With SevenNet-l3i5+D3(BJ) (machine-learned potential), we obtain for CaZnAs [C2/m] (remark: without LO-TO splitting) a top optical phonon of 196 cm⁻¹.